DFT results

Task: estimate the PBEsol ΔSCF on r2SCAN+rVV10 geometries result for a surface O atom (bonded to Si, and to Si of the adsorbate; 0.2 Å below the adsorbate-free surface's top heavy atom) beside reacted SiF2 (inserted into a surface Si-O bond) on OH-terminated amorphous SiO$_2$ (4.1 OH nm⁻²) (adsorption density 0.69 nm⁻²) (remark: its lab check passed, but had no case like this; one small patch, and a learned potential made the glass; the surface is metastable, as it has a lower form; other products may be lower).
Answer: oxygen 1s ionisation energy referred to the adsorbate-free surface's vacuum level after calibration against a single measured line 538.12 eV and O 1s binding energy shift relative to the substrate peak -0.05 eV

Q: What does PBEsol ΔSCF on r2SCAN+rVV10 geometries give for a surface O atom (bonded to H and 2 Al, and to Si of the adsorbate; donating 2 H bonds to O; 0.1 Å above the adsorbate-free surface's top heavy atom; one of 2 alike) beside the adsorbed product of the step O-H* + Si2Cl6 → O-Si(SiCl3)Cl2* + HCl (SiCl3 = trichlorosilyl) on hydroxylated α-Al$_2$O$_3$(0001) (15.3 bridging OH/nm²) (adsorption density 0.73 nm⁻²) (remark: its lab check passed, but had no case like this; the product may have lower forms)?
A: The oxygen 1s ionisation energy referred to the adsorbate-free surface's vacuum level after calibration against a single measured line is 536.34 eV and the O 1s binding energy shift relative to the substrate peak is 2.00 eV.

Task: estimate the HSE06 ΔSCF on r2SCAN+rVV10 geometries result for a surface O atom (bonded to 2 Hf, and to Ti of the adsorbate; 0.6 Å below the adsorbate-free surface's top heavy atom) beside intact adsorbed TiCl4 on OH-terminated m-HfO$_2$($\bar{1}$11) (terminal OH: 2.3 nm⁻², bridging OH: 2.3 nm⁻²) (adsorption density 0.76 nm⁻²) (remark: its lab check passed, but had no case like this; a bond of the surface opens).
Answer: oxygen 1s ionisation energy referred to the adsorbate-free surface's vacuum level after calibration against a single measured line 536.11 eV and O 1s binding energy shift relative to the substrate peak 0.92 eV